First-principles data

1. BiMn2Y5 (space group I4/mcm, #140): r²SCAN magnitude of the Bi quadrupole coupling constant 8.79 MHz, highest-frequency Bi NQR line 1.46 MHz